Simulation summary

| formula | system | method | remark | result |
|---|---|---|---|---|
| isolated neutral Mo–Xe atom pair | lowest electronic state found, positive if the Xe end is positive | scalar-relativistic r2SCAN | - | permanent dipole moment (PDM) at R = 2.4 Å 3.45 D; permanent dipole moment (PDM) at R = 2.6 Å 3.01 D; permanent dipole moment (PDM) at R = 2.8 Å 2.52 D; permanent dipole moment (PDM) at R = 3 Å 2.03 D; permanent dipole moment (PDM) at R = 3.25 Å 1.48 D; permanent dipole moment (PDM) at R = 3.5 Å 1.01 D |
| amorphous In-Ga-Zn-O (In:Ga:Zn = 2:2:1) | O atom (neighbours Zn at 1.95 Å (which has 4 O), Ga at 1.97 Å (6 O), Zn at 2.03 Å (4 O), In at 2.24 Å (6 O); 2.54 Å from the defect) at interstitial H (charge 0; as H on metal; nearest metals Zn at 2.0 Å, Zn at 2.1 Å, Ga at 2.8 Å, Zn at 2.9 Å and Ga at 3.0 Å) | LAK on r2SCAN geometries | a learned potential made the glass; this form is never the stable one in HSE06 | atomic s spin population ρs in the PAW sphere 0.004 electrons; l = 1 projected spin population in the atom's PAW augmentation sphere 0.051 electrons |
| wurtzite AlN | defect pair of O replacing N and O replacing N (O_{N}–O_{N}), charge 0, atom: O with 3 Al at 1.82 to 1.86 Å, part of the defect | PBEsol ΔSCF on r2SCAN geometries | such values missed their lab check | O 1s XPS chemical shift vs. O on the N site (q = +1) -1.48 eV |
| anatase TiO2 | interstitial Ag (Ag_{i}) | DD-RSH-CAM | a lower state may be missing; less sure for a partly filled d or f shell; this method missed its lab check | (+2/+3) defect level above the top of the valence band 2.02 eV; (+2/+3) defect level below the bottom of the conduction band 2.64 eV; (+1/+2) defect level above the top of the valence band 2.51 eV; (+1/+2) defect level below the bottom of the conduction band 2.15 eV |